1. MoHg6As7P7 [#146]: r2SCAN+rVV10 average volume per atom 23.9 Å^3/atom
2. Ba2ThPd3 [#71]: DFT-r2SCAN shear modulus G 14 GPa, Young's modulus E 36 GPa
3. Hf5Ni21Pt5Te10 [#79]: DFT-r2SCAN B_0 68 GPa
4. Al7Sb2Te8 [#5]: an optimally tuned hybrid with spin-orbit coupling theoretical band gap 2.77 eV